Q: What does DFT-r2SCAN give for Rh10SnGe5 (space group Pm) (-1.5% biaxial strain in the (001) plane)?
A: The maximum first-shell Sn–neighbour separation r_max is 3.144 Å and the strain component in the direction normal to (001) is 2.042 %.